DFT results

RPBE//rev-vdW-DF2 predicts that SiH$_2$F$_2$(ads) → SiH$_2$F(ads) + F(ads) on Si-terminated C54-phase TiSi$_2$(111) (remark: the reactant is unbound in this method, so this means little) has an E$_{TS}$ − E$_{IS}$, with the adsorbed reactant as initial state of 0.83 eV. r2SCAN+rVV10 predicts that the reaction MoOCl4 → MoCl4* + O* at a full inhibitor layer of butanethiol (bound by BuSH → C4H9S* + ½ H2; 5.9 per nm²) on bare Mo(110) surface (simulation cell cross-section 1.54 nm²) (remark: not checked against measurements; the inhibitors move aside, over an unknown barrier) has a reaction energy from the separated reactants to the adsorbed products of -2.14 eV. binary-encounter-Bethe (BEB) theory on Hartree-Fock orbitals with an ωB97M-V threshold gives gaseous GeMe2(OMe)2 (name: dimethoxydimethylgermane) (remark: not checked against measurements) a ⟨σ$_{ion}$ v⟩ for Maxwellian electrons at kT_e = 2 eV of 2.4e-16 m³/s, a ⟨σ$_{ion}$ v⟩ for Maxwellian electrons at kT_e = 3 eV of 2.3e-15 m³/s, a ⟨σ$_{ion}$ v⟩ for Maxwellian electrons at kT_e = 5 eV of 1.7e-14 m³/s and a ⟨σ$_{ion}$ v⟩ for Maxwellian electrons at kT_e = 10 eV of 1e-13 m³/s. HSE06 predicts that a substitutional Al atom in diamond-cubic Ge (space group Fd-3m, #227) (minimum-energy configuration at every charge state) has a diagonal component of the isotropic elastic dipole tensor, P$_{11}$ = P$_{22}$ = P$_{33}$ (charge state -1, E$_F$ at VBM, positive for lattice expansion) of 1.2 eV.